Calculated properties

compound	symmetry	case	theory	remark	result
SiH₄ adsorbate on the silicon-terminated (111) face of TiSi₂ in the C54 structure	-	-	detailed balance with unit sticking on rev-vdW-DF2	this method missed its lab check on binding energies; a pose with a barely broken bond is lower; some starts fell apart, so it may be short-lived	log10 of the rate constant for desorption in s⁻¹ at 200 °C 11.7; log10 of the rate constant for desorption in s⁻¹ at 300 °C 11.9; log10 of the rate constant for desorption in s⁻¹ at 400 °C 12.0
the gas-phase dissociative electron attachment e⁻ + ZrCl3(NEt2) → ZrCl3 + NEt2⁻	-	-	B2GP-PLYP-D3(BJ)//ωB97X-D3(BJ)	not checked against measurements	thermochemical threshold at 0 K 3.38 eV
a-InGaZnO₄ (cooling rate 3 K/ps)	-	In atom (bonded to 5 O; 3.40 Å from the defect) at interstitial H (charge -1; as H on metal; nearest metals Zn at 1.6 Å, Ga at 2.0 Å, Zn at 2.2 Å, Zn at 2.8 Å and Ga at 2.9 Å)	LAK on r²SCAN geometries	such values missed their lab check, which had only other elements; a learned potential made the glass; usually not the lowest form at this charge	¹¹⁵In NMR quadrupolar coupling parameter C_Q -268 MHz
the aqueous cleavage of the Si-N bond of Si(NH2)3-NHSiH3 (a cluster model of silicon nitride) by H2F3⁻	-	3 further explicit waters, etchant at 1 mol/L, associative path	LC-ωPBE-D3(BJ)/SMD//B3LYP-D4	this method missed its lab check; the change with temperature is unreliable; probably overstates the barrier, as another protonated group would leave first; ωB97M-V's Si-N barriers are far below those from measured etch rates	decadic logarithm of the Eyring–Polanyi rate per bond in s⁻¹ at 80 °C with etchant at 1 mol dm⁻³ 7.1
cyclo[C(CH₂CH₃)(O)CHCHCHCHCH]_ad → CH₃CH₂C(O)CHCHCHCHCH_ad on the (110) surface of Mo	-	-	optB88-vdW//rev-vdW-DF2	the same calculation in rev-vdW-DF2 missed its lab check	barrier height from the adsorbed reactant to the transition state 0.50 eV
4H-carborundum	-	F(C)-V(C) complex, 4H polytype, charge 0, spin 1/2, on the quasi-cubic site of C and the quasi-cubic site of C, about C1 symmetry, nucleus: Si with 4 C at 1.87 to 1.89 Å, 2.9 Å from the atom with the most spin	HSE06	the isotropic part lacks core polarization	isotropic hyperfine interaction with the ²⁹Si nucleus -32.9 MHz; anisotropic HF interaction constant b for ²⁹Si (defined by A∥ = a + 2b) -1.84 MHz
(110)-oriented Si surface capped with H atoms	-	neutral Sn atom on Si's site, simulation box cross-sectional area: 1.25 nm2	HSE06-D3(BJ)//r²SCAN+rVV10	its k-points omit Γ, so the gap may be too wide	calculated gap of the thin slab with its surface states (with Sn in the top atomic layer) 1.91 eV; highest occupied level of the slab (with Sn in the top atomic layer, relative to vacuum) -5.26 eV; lowest unoccupied level of the slab (with Sn in the top atomic layer, relative to vacuum) -3.35 eV; calculated gap of the thin slab with its surface states (with Sn in the second atomic layer) 1.91 eV; highest occupied level of the slab (with Sn in the second atomic layer, relative to vacuum) -5.23 eV; lowest unoccupied level of the slab (with Sn in the second atomic layer, relative to vacuum) -3.32 eV
O on N's site in a stack of amorphous HfO2 between TiN(001) electrodes with 5.2 more O per nm²	-	in the electrode's outer plane at interface 1, at a site bonded to 1 Hf + 5 Ti, 8.6×10¹³ per cm²	LAK	one site in one model	Q_Bader(O) -1.41 e
RuSi	Pm-3m	antiphase boundary on (110), with a shift of 1/2[1-11], after sliding sideways from the ideal structure	RPBE on r²SCAN geometries	the same calculation in r2SCAN missed its lab check	planar fault energy 254 mJ/m²
β-Si₃N₄(0001) surface with 6.0 NH₂ groups and 6.0 NH groups per nm²	-	etch step (*N)2(*NH)GeF + HF(g) → (*N)2GeF2···*NH2 (HF adding across the Ge-N back bond (to *NH); Ge in place of the reacting Si atom), simulation box with 1.50 nm² in-plane area	r²SCAN+rVV10	so low a frequency is only rough	lower bound on the magnitude of the TS imaginary frequency 166 cm⁻¹
a free-standing (001) film of 5 cation layers cut from polar orthorhombic (Pca21) Hf0.5Zr0.5O2	-	polar axis c, Hf and Zr in alternate planes, bare, faces named by its polarization as cut	r²SCAN+rVV10	this method missed its lab check; the film left that phase as it relaxed, and what it became depends on the search	cation interlayer relaxation Δd_1,2 vs. bulk (counted from the P+ surface) 5.2 %; cation interlayer relaxation Δd_2,3 vs. bulk (counted from the P+ surface) 5.1 %; cation interlayer relaxation Δd_3,4 vs. bulk (counted from the P+ surface) 4.1 %; cation interlayer relaxation Δd_4,5 vs. bulk (counted from the P+ surface) 7.6 %
molybdenite (moly disulfide)	P6₃/mmc	In(Mo) center	r²SCAN+rVV10	a lower state may be missing; the spin is unsure	no. of unpaired electrons for defect charge 0 1; on-site magnetic moment of In in the 0 charge state, integrated over the PAW sphere 0.00 μB
pristine Ir(111)	-	Ru atom (bonded to 4 O, and to Ir of the surface) of intact adsorbed RuO4, 0.98 nm⁻² coverage	r²SCAN+rVV10	at best metastable, as a reacted form is lower	shortest Ru–O bond 1.67 Å; d_max(Ru–O) 1.92 Å; distance from adsorbate Ru to the bonded surface Ir atom 2.56 Å; height relative to the topmost heavy atom of the surface before adsorption 2.3 Å
amorphous ternary oxide containing indium and zinc in a mole ratio of 1 to 1	-	O atom (bonded to 1 In and 3 Zn; 3.17 Å from the defect) at an O vacancy (charge 0; the missing O was bonded to 2 In and 2 Zn; nearest metals Zn at 1.6 Å, In at 2.0 Å, Zn at 2.1 Å, In at 2.3 Å and Zn at 3.4 Å)	r²SCAN	not checked against measurements; a learned potential made the glass; it may ionize in a larger cell; with the core hole its sign may differ	O 1s BE shift (initial state only) vs. mean O BE of the defect-free film 0.08 eV; initial-state O 1s core-level binding energy shift relative to the same atom in the defect-free structure 0.04 eV
a 2-atom Bi cluster on Si(100)-(2×1), with one H on each dimer atom	-	lowest form found, unreacted with the surface	PBEsol	the same calculation in r2SCAN+rVV10 missed its lab check; rests on an intact structure that is metastable against reacting with the surface	cluster binding energy per atom vs. separated adatoms on the surface (positive = bound) 1.23 eV; detachment energy of one atom to an isolated adatom 2.45 eV
gaseous GeMe3(SiH3)	-	name: trimethyl(silyl)germane	r²SCAN-D4//ωB97X-D3(BJ)	not checked against measurements	first vertical ionization energy 9.15 eV; adiabatic ionization energy (AIE) 8.31 eV
gas-phase reaction SiMe3(NEt2) → SiMe3 + NEt2	-	-	a collision-limit estimate on r²SCAN-D4//PBE0-D3(BJ)	not checked against measurements	upper limit of log10 k∞ (k∞ in s⁻¹) at 200 °C -19.5; upper limit of log10 k∞ (k∞ in s⁻¹) at 300 °C -12.6; upper limit of log10 k∞ (k∞ in s⁻¹) at 400 °C -7.9
BaNiSn₃	I4mm	r2SCAN-optimized geometry	r²SCAN	-	ballistic conductance per unit area across the (001) plane 0.293 ×10¹⁵ S/m²; ballistic conductance per unit area across the (100) plane 0.403 ×10¹⁵ S/m²; ballistic conductance per unit area across the (110) plane 0.395 ×10¹⁵ S/m²; ballistic conductance per unit area across the (101) plane 0.399 ×10¹⁵ S/m²; ballistic conductance per unit area across the (111) plane 0.395 ×10¹⁵ S/m²
hydrogen segregated at the Mo(110)∥TiN(001) coincidence interface	-	one solute atom per 0.84 nm², with TiN strained -1.9% and -4.1% to fit a 12:10 surface-cell match at 26.2° rotation	r²SCAN	this method missed its lab check; an idealized interface, with no sites tried inside the TiN; the fracture surfaces are metastable	Rice-Wang change in work of separation per solute atom, solute on the Mo fracture surface (negative if embrittling) -0.67 eV; ΔW_sep (solute on the Mo fracture surface) -0.13 J/m²
bond scission in a free CH₂FCN molecule to form CH₂F and CN	-	parent molecule: fluoroacetonitrile	CCSD(T)//ωB97X-D3(BJ)	not checked against measurements	bond dissociation energy at 0 K 4.92 eV
gas-phase reaction WF3(OH)3 → WF3(OH)2 + OH	-	-	PBE0-D3(BJ)	not checked against measurements	BDE_298 355.5 kJ mol⁻¹; reaction entropy at 298 K and 1 bar 171 J/(mol K)
hydroxylated m-ZrO₂(1̄11) with 4.5 × 10¹⁴ bridging OH/cm²	-	reaction O-H* + HfCl4 → O-HfCl3* + HCl at a full inhibitor layer of butanal (bound by butanal + H* → C4H9O*; 3.0 per nm²), 1.33 nm² of surface per supercell	HSE06-D3(BJ)//r²SCAN+rVV10	not checked against measurements; a lower path may exist; from a constrained structure, not a true saddle; the top may be a constrained point on the way into the layer	ETS − E(separated reactants) -0.28 eV; inhibitor-induced shift in transition-state energy (inhibited minus uninhibited surface, each at its best site) 2.52 eV
InP (F-43m) with Se on 3.7% of the P sites (7.3×10²⁰ cm⁻³)	-	periodic array of neutral dopants, at the undoped r2SCAN+rVV10 lattice, no spin-orbit coupling	HSE06 on r²SCAN geometries	this method missed its lab check	calculated Δ(EC − EV) of the pristine host with the same density n of jellium-compensated electrons -0.043 eV
fluorine substituting for oxygen in amorphous indium gallium oxide with In:Ga = 1:1	-	on a threefold-coordinated O site with Ga (1.84, 1.84 Å) and In (2.18 Å) neighbors in the pristine host	r²SCAN	a learned potential made the glass; not checked against measurements; one site in one model; in a larger cell the conduction band may take its electrons	(+/-) transition level below the conduction band -0.81 eV
amorphous ternary oxide containing indium and gallium in a mole ratio of 3 to 1	-	O atom (bonded to 4 In; 3.09 Å from the defect) at an O vacancy holding one H (charge +1; as H on metal; the missing O was bonded to 2 In and 2 Ga; nearest metals Ga at 2.0 Å, In at 2.1 Å, Ga at 2.3 Å, In at 2.7 Å and Ga at 3.3 Å)	LAK on r²SCAN geometries	such values missed their lab check; a learned potential made the glass; the sign means little, as η is near 1	¹⁷O C_Q 1.35 MHz
β-gallium sesquioxide	C2/m	S(O) center, threefold-coordinated O site with two octahedral Ga neighbors, neutral charge state, defect concentration 1×10²⁰ cm⁻³	HSE06 (partly with r²SCAN force constants) + T-matrix and Boltzmann transport	the same calculation in r2SCAN missed its lab check; the longest shear waves are probably too slow	mean phonon-defect scattering rate at 1 THz (mass perturbation only) 0.0040 ns⁻¹
amorphous In-Ga-Zn-O (In:Ga:Zn = 1:3:6)	-	Ga atom (with a share of the trapped electrons; neighbours O at 1.85, 1.94 and 1.97 Å; nearest metal Ga at 2.58 Å; 1.32 Å from the defect) at an O vacancy (charge 0; the missing O was bonded to 2 Ga and 1 Zn; nearest metals Ga at 1.3 Å, Ga at 1.3 Å, Zn at 3.0 Å, Zn at 3.0 Å and Zn at 3.5 Å)	r²SCAN	a learned potential made the glass; includes a lasting rearrangement of the glass	excess s-electron population in the atomic sphere over that of the same atom in the absence of the defect 0.08
COS/α-Al₂O₃(0001) adsorption system, bare surface	-	intact molecule, surface coverage 0.73 nm^-2	HSE06-D3//r²SCAN+rVV10	not checked against measurements	ΔE_ads (negative means binding) -1.59 eV
gas-phase ion-pair formation e⁻ + Si(O)MeF → SiMeF⁺ + O⁻ + e⁻	-	-	CCSD(T)//ωB97X-D3(BJ)	not checked against measurements	thermochemical threshold at 0 K 13.66 eV
bulk solid AsF₅	-	molecular solid crystallizing in P63/mmc, primitive cell containing 2 formula units	r²SCAN+rVV10//rev-vdW-DF2	the same calculation in rev-vdW-DF2 missed its lab check on differences between like compounds; melting and decomposition are ignored	log10 of the vapor pressure in Pa at -175 °C -10.1; log10 of the vapor pressure in Pa at -125 °C -2.3; log10 of the vapor pressure in Pa at -75 °C 1.5; log10 of the vapor pressure in Pa at 25 °C 5.2; sublimation temperature at 1 Torr vapor pressure 210 K
KNb4O6	P4/mmm	r2SCAN structure	r²SCAN+SOC	-	ρ₀λ product along a (constant mean free path approximation) 20.3 ×10⁻¹⁶ Ω m²; ρλ along the c axis at constant λ 19.7 ×10⁻¹⁶ Ω m²; ρλ product (constant mean free path, from the direction-averaged conductivity) 20.1 ×10⁻¹⁶ Ω m²
AlMe3 adsorbed on fluorinated hexagonal La2O3(0001), with 15.0 F per nm²	-	intact molecule, surface coverage 0.83 nm^-2	ωB97M-V//r²SCAN+rVV10	not checked against measurements; one of several forms of this termination; counts from the monomer, though the vapour can be largely dimers; the surface is metastable, as it has a lower form	ΔE_ads (negative means binding) -1.43 eV